Zr4N3 in Cmmm, #65, +2.4% (001) biaxial strain; r²SCAN+rVV10; electronic density of states near the Fermi level (within about 0.2 eV) 0.430 states/eV per atom
Al6CuRu2 in C2/m, #12, pressure: 2.5 GPa; r²SCAN; electronic density of states near the Fermi level (within about 0.2 eV) 0.185 states/eV per atom
KIn2TiCl6 in R3; PBEsol; electronic density of states near the Fermi level (within about 0.2 eV) 0.695 states/eV per atom; spin polarization near the Fermi level 100 %; maximum spin magnetic moment on a single atom 0.870 μB
ZrCuP2 in P4/nmm, #129; SCAN; electronic density of states near the Fermi level (within about 0.2 eV) 0.311 states/eV per atom
FeNbAs in P-62m, #189; PBEsol+SOC (remark: not the ground state); electronic density of states near the Fermi level (within about 0.2 eV) 0.836 states/eV per atom; maximum spin magnetic moment on a single atom 0.453 μB; largest orbital moment magnitude on any atom 0.018 μB
NiTi8 in I4/mmm, #139, pressure: 12 GPa; LDA; electronic density of states near the Fermi level (within about 0.2 eV) 1.618 states/eV per atom
Ir2Co4TaTi in Pmm2, #25; LDA; electronic density of states near the Fermi level (within about 0.2 eV) 0.910 states/eV per atom; maximum spin magnetic moment on a single atom 0.000 μB
Al2Mn3PdZr2 in P3m1, #156, without spin polarization; HSE06; electronic density of states near the Fermi level (within about 0.2 eV) 0.518 states/eV per atom; E − EFM (FM-initialized reference) 2026 meV per Mn atom
HgCd3S4 in Pm-3m, #221; PBEsol; electronic density of states near the Fermi level (within about 0.2 eV) 0.151 states/eV per atom
Cu6SrAs2 in P4/mmm, #123; WC; electronic density of states near the Fermi level (within about 0.2 eV) 0.309 states/eV per atom
CuAuAgSn2 in P3m1; AM05; electronic density of states near the Fermi level (within about 0.2 eV) 0.404 states/eV per atom
WSb2 in Pnnm; LDA (VWN); electronic density of states near the Fermi level (within about 0.2 eV) 0.860 states/eV per atom
Cu2Mg2CsAs3 in Pmmm, #47, pressure: 0.5 GPa; HSE06; electronic density of states near the Fermi level (within about 0.2 eV) 0.302 states/eV per atom
Sn2VS5Se in P3m1, #156; r²SCAN+SOC; electronic density of states near the Fermi level (within about 0.2 eV) 0.198 states/eV per atom; maximum spin magnetic moment on a single atom 1.390 μB; largest orbital moment magnitude on any atom 0.028 μB
Hf2Si in P-62m, #189; BEEF-vdW; electronic density of states near the Fermi level (within about 0.2 eV) 0.432 states/eV per atom; Hill-averaged shear modulus GH 87.30 GPa; isotropic Young's modulus in the Voigt–Reuss–Hill (VRH) scheme 217.7 GPa; total-energy difference E − E_I4/mcm 77.21 meV/atom; ν (Hill average) 0.247; longitudinal wave velocity of the polycrystalline aggregate 4.812 km/s
Al2B3N3P2 in R3m, #160; vdW-DF2; electronic density of states near the Fermi level (within about 0.2 eV) 0.130 states/eV per atom